Computed values

Stillinger-Weber (force field) predicts that HgCd₄Se₅ (No. 160) (at 2 GPa) has a V/N of 27 Å³ per atom.
HSE06+D3 gives SeOF2 (P21/m) (at 1 GPa) a d_max from F to its first coordination shell of 1.756 Å and a volume change of -8.813 %.
DFT (r2SCAN) gives LiZrMg₂ (No. 123) a V/N of 21 Å³ per atom.
DFT (r2SCAN) gives KMg₄SbBi₂ (No. 123) (+0.8% uniaxial strain along [001]) a minimum optical phonon frequency ω_min at the Γ point (imaginary modes negative) of 42.55 cm^-1.
DFT-PBEsol predicts that Zn₃AsBrCl₂ (No. 6) has a ΔE_f of -0.7 eV per atom.
SevenNet-l3i5 (machine-learned potential) gives HfSr₂O₃F₂ (No. 129) a ΔE_f of -3.5 eV per atom.
DFT-PBEsol predicts that CuCoSr₂ (No. 160) has a longitudinal sound speed in the polycrystalline material of 3.120 km s⁻¹, a transverse sound velocity v_t of the polycrystalline aggregate of 1.661 km s⁻¹ and a Debye temperature from elastic wave velocities of 181.5 K.
MACE-MPA-0 (machine-learned potential) predicts that AlZr₄Mg₃ (No. 123) (remark: without LO-TO splitting) has an ω_max(Γ) of 288 cm^-1.
DFT-PBEsol gives Li2BaSnO4 (I-42m) a minimum optical phonon frequency ω_min at the Γ point (imaginary modes negative) of 131.7 cm^-1, a mean high-frequency relative permittivity of 3.805, a n_∞ (orientational average) of 1.951 and an optical anisotropy Δn (n_e − n_o) of 0.043.
DFT (r2SCAN) predicts that D019 YAl3 (P63/mmc) has a phonon-limited in-plane resistivity ρ_ab at room temperature of 23.79 micro-ohm cm, a phonon-limited electrical resistivity ρ_c at room temperature of 9.612 micro-ohm cm, an electron-phonon coupling constant λ of 0.268 and an electronic mean free path at room temperature of 12.29 nm.
rigid-ion Morse (force field) gives Ge3SnO8 (Pmmm) a V/N of 10 Å³ per atom.
DFT-PBEsol predicts that VY₄P₂Se (No. 10) has a V/N of 23 Å³ per atom.
DFT (r2SCAN) gives ScTiAu4Al2 (P4/mmm) a ΔE_f of -0.6 eV per atom.
WC gives 4H-ZnS (-0.8% uniaxial strain along [0001]) an energy relative to the unstrained structure of 0.549 meV per atom and a uniaxial stress (tension positive) of -1.117 GPa.
DFT (r2SCAN) gives CaMg2Ag2 (I4/mmm) a ΔE_f of -0.2 eV per atom.
rev-vdW-DF2 predicts that Hf₂Ge (No. 140) has a mean density of states in a window of roughly ±0.2 eV centred on E_F of 0.390 states/eV per atom.